Calculated properties

Task: estimate the HSE06 result for Mg on Zr's site next to a vacancy of O in monoclinic ZrO2 (P21/c) (charge -1, spin 1/2, on the O site with 3 Zr at a mean 2.09 Å, about C1 symmetry, nucleus: Zr with 7 O at 2.06 to 2.27 Å, 3.4 Å from the atom with the most spin) (remark: hardly checked against measurements for such a metal; much of the isotropic part may be the PAW potential's error; the isotropic part is numerically unsure by about 3 MHz; the orbital term is left out, and may be large; the isotropic part lacks core polarization).
Answer: isotropic ⁹¹Zr hyperfine coupling a -9.88 MHz